First-principles data

Boltzmann equation in r2SCAN+U, with Mg's mass set to 40.1 predicts that MgNi8O16Zn7 [R-3m] (temperature: 300, mass of: Mg, mass: 40.1) (remark: without scattering by spins) has a mean lattice thermal conductivity at 300 K by the Boltzmann equation in r2SCAN+U, with one element's mass changed of 10.93 W/(m K), a lattice thermal conductivity in its best direction at 300 K by the Boltzmann equation in r2SCAN+U, with one element's mass changed of 11.40 W/(m K), a lattice thermal conductivity in its worst direction at 300 K by the Boltzmann equation in r2SCAN+U, with one element's mass changed of 10.69 W/(m K), a ratio of the best direction's lattice thermal conductivity to the worst's at 300 K by the Boltzmann equation in r2SCAN+U, with one element's mass changed of 1.07, a mean lattice thermal conductivity with one isotope of each element at 300 K by the Boltzmann equation in r2SCAN+U, with one element's mass changed of 11.09 W/(m K) and a lattice thermal conductivity along a at 300 K by the Boltzmann equation in r2SCAN+U, with one element's mass changed of 10.69 W/(m K).